Computed values

At the DFT (PBEsol) level, HfTi₂VO₈ (Pm, no. 6) shows a magnetic moment per atom of 0.08 μB/atom.